Computed values

aqueous In-O scission with F⁻ as the etching species (In(OH)F(H2O)-OIn(OH)2(H2O) cluster for In2O3), 3 additional explicit H₂O, etchant at 1 mol L⁻¹, path starting with binding of the new group at the metal center; ωB97M-V/SMD//B3LYP-D4 (remark: this method missed its lab check; rough, as its top isn't a saddle; the metal has fewer neighbors than in many solids, so may react far more easily than its film; the metal may hold too few waters; ωB97M-V's barriers on metals are below measured ones; forms with a further bridge, which can be much lower, were left out); Gibbs free energy barrier at 25 °C (largest rise from the reactants or any preceding minimum) 38.4 kJ/mol; log10(k_Eyring/s⁻¹) per bond at 25 °C with 1 mol/L etchant 6.1
hydrolysis of the Ge-Ge bond in Ge(GeH3)2(OH)-GeH3 (a cluster model of germanium) in aqueous solution, neat H₂O, direct path not via an adduct, 3 added explicit H₂O; LC-ωPBE-D3(BJ)/SMD//B3LYP-D4 (remark: this method missed its lab check; rough, as its top isn't a saddle; ωB97M-V's barriers for Ge and SiGe are far above those from measured etch rates); Gibbs free energy barrier at 25 °C (largest rise from the reactants or any preceding minimum) 160.1 kJ/mol; log10(k_Eyring/s⁻¹) per bond at 25 °C in pure water -15.2
H2SO4-promoted Si–N hydrolysis of the silicon nitride model cluster Si(NH2)2(OH)-NHSiH3 in water, associative mechanism, 3 additional explicit waters, preformed etchant complex at 1 mol/L; r2SCAN-D4/SMD//B3LYP-D4 (remark: this method missed its lab check; probably overstates the barrier, as another protonated group would leave first; ωB97M-V's Si-N barriers are far below those from measured etch rates); Gibbs free energy barrier at 25 °C (largest rise from the reactants or any preceding minimum) 42.7 kJ/mol; base-10 logarithm of the per-bond Eyring rate in s⁻¹ at 25 °C and a pre-associated etchant concentration of 1 mol L⁻¹ 5.3
Si–Ge bond oxidation by peracetic acid in water (Si(OH)3–GeH3 cluster model of SiGe), etchant conc. 1 M, 3 added explicit waters, alternate to the lowest path located, single-step oxidation mechanism; LC-ωPBE-D3(BJ)/SMD//B3LYP-D4 (remark: this method missed its lab check; ωB97M-V's barriers for Ge and SiGe are far above those from measured etch rates); Gibbs free energy barrier at 25 °C (largest rise from the reactants or any preceding minimum) 110.3 kJ/mol
Al–O bond cleavage in AlF2(H2O)-OAl(OH)2(H2O) (a cluster model of Al2O3) by H3PO4 in aqueous solution, 3 additional explicit H₂O, etchant at 1 mol L⁻¹, path starting with binding of the new group at the metal center; ωB97M-V/C-PCM//B3LYP-D4 (remark: this method missed its lab check; the metal has fewer neighbors than in many solids, so may react far more easily than its film; the metal may hold too few waters; ωB97M-V's barriers on metals are below measured ones; forms with a further bridge, which can be much lower, were left out); Gibbs free energy barrier at 25 °C (largest rise from the reactants or any preceding minimum) 31.6 kJ/mol; log10(k_Eyring/s⁻¹) per bond at 25 °C with 1 mol/L etchant 7.2
hydrolytic cleavage of the Si–Cl bond in Si(OH)3-Cl in liquid water, extra explicit H2O: 3, medium: pure water, mechanism: direct with no adduct, not the lowest path found; r2SCAN-D4/SMD//B3LYP-D4 (remark: this method missed its lab check); Gibbs free energy barrier at 25 °C (largest rise from the reactants or any preceding minimum) 41.6 kJ/mol
Ti–O bond cleavage in the titanium silicate cluster model Ti(OH)3–OSi(OH)3 by aqueous H2O2 with the reagent's O–O bond left intact, alternative path (not the lowest found) with the incoming ligand adding to the metal first, 3 extra explicit waters, 1 M etchant; ωB97M-V/C-PCM//B3LYP-D4 (remark: this method missed its lab check; the metal has fewer neighbors than in many solids, so may react far more easily than its film; the metal may hold too few waters; ωB97M-V's barriers on metals are below measured ones; forms with a further bridge, which can be much lower, were left out); Gibbs free energy barrier at 25 °C (largest rise from the reactants or any preceding minimum) 60.3 kJ/mol
Si–N bond cleavage in Si(CH3)3-NHSiH3 (a cluster model of SiCN) by H3PO4 in aqueous solution, 3 extra explicit H2O, [etchant] = 1 M, direct route, no adduct; r2SCAN-D4/SMD//B3LYP-D4 (remark: this method missed its lab check; ωB97M-V's Si-N barriers are far below those from measured etch rates); Gibbs free energy barrier at 25 °C (largest rise from the reactants or any preceding minimum) 48.9 kJ/mol; log10(k_Eyring/s⁻¹) per bond at 25 °C with 1 mol/L etchant 4.2
aqueous acid attack by H3O⁺ on cluster-modeled SnO2 (Sn(OH)2F-OSn(OH)3) with hydrolytic Sn-O bond rupture, 3 additional explicit water molecules, 1 M etchant, hydrolysis; PBE0-D3(BJ)/SMD//B3LYP-D4 (remark: this method missed its lab check; the metal has fewer neighbors than in many solids, so may react far more easily than its film; the metal may hold too few waters; ωB97M-V's barriers on metals are below measured ones; forms with a further bridge, which can be much lower, were left out); Gibbs free energy barrier at 25 °C (largest rise from the reactants or any preceding minimum) 39.2 kJ/mol; log10(k_Eyring/s⁻¹) per bond at 25 °C with 1 mol/L etchant 5.9
SiH(GeH3)2-H + HO2⁻ reaction (Si-H oxidation in water, cluster model of SiGe), 1 M etchant, +3 explicit H2O, multi-step oxidation; ωB97M-V/C-PCM//B3LYP-D4 (remark: this method missed its lab check); Gibbs free energy barrier at 25 °C (largest rise from the reactants or any preceding minimum) 78.8 kJ/mol; log10(k_Eyring/s⁻¹) per bond at 25 °C with 1 mol/L etchant -1.0
splitting of the germanium–oxygen bond of Ge(OH)3-OSiH3, a cluster mimicking the oxide formed from SiGe, by a water molecule in aqueous solution, microsolvated by 3 additional waters, in pure water, associative channel, not the lowest located; DLPNO-CCSD(T)/CBS//B3LYP-D4 plus ωB97M-V/SMD solvation (remark: this method missed its lab check); Gibbs free energy barrier at 25 °C (largest rise from the reactants or any preceding minimum) 72.1 kJ/mol
Si–O bond cleavage in Si(OH)F2-OSiH3 (a cluster model of SiO2) by aqueous NH2OH attacking through its O atom, 3 added explicit waters, c(etchant) = 1 mol/L, along the associative path; LC-ωPBE-D3(BJ)/SMD//B3LYP-D4 (remark: this method missed its lab check); Gibbs free energy barrier at 25 °C (largest rise from the reactants or any preceding minimum, including off-path minima) 60.8 kJ/mol; log10(k_Eyring/s⁻¹) per bond at 25 °C with 1 mol/L etchant 2.1